1. Ru(0001), with a quarter layer of O in hcp hollows (2×2), surface Ru atom (bonded to O and 9 Ru, and to I of the adsorbate; 1.1 Å below the adsorbate-free surface's top heavy atom; one of 3 alike) beside intact adsorbed HfI4, coverage 0.99 per nm²: r2SCAN ΔSCF on r2SCAN+rVV10 geometries (remark: its lab check passed, but had no case like this; partly dissociated, with a bond stretched by over 18%; a bond of the surface opens) Ru 3d5/2 binding energy (referenced to the Fermi level, calibrated to one measured line) 280.10 eV, ΔE_B(Ru 3d5/2) relative to the substrate line 0.11 eV, initial-state part of BE(Ru 3d5/2) − BE(substrate Ru 3d5/2) 0.18 eV, Ru 3d5/2 XPS shift due to final-state effects, measured from the substrate's own peak -0.07 eV